Task: estimate the HSE06 result for a Cu-for-Ru substitution in tetragonal Al1 Ru2 Si1 (P4/mmm) (substituted fraction x = 1/16) (remark: doubtful).
Answer: substitution energy 1.1 eV